DFT results

With MS-PBEl, we obtain for MgVPb (P4/nmm) (under 4 GPa pressure) a volume of 19 Å³/atom. Calculations on CaGeF6 (R-3m) with PBEsol yield a volume of 12 Å³/atom. With TM, we obtain for CaCo2Ge2 (I4/mmm) a volume of 16 Å³/atom. Calculations on IrNi4Zn5 (P4/mmm) with PBEsol yield a volume of 12 Å³/atom. With r2SCAN, we obtain for Ga2NP (P3m1) a volume of 16 Å³/atom. Calculations on ZrMn2O6 (P-31m) (under 5 GPa pressure) with r²SCAN+rVV10 (remark: not the ground state) yield a volume of 10 Å³/atom. With HSE06, we obtain for CsSnGaF6 (P1) ([001] axis strained uniaxially by -3.6%) a volume of 19 Å³/atom. With MACE-MPA-0 (machine-learned potential), we obtain for TaRu2In (Fm-3m) a volume of 16 Å³/atom.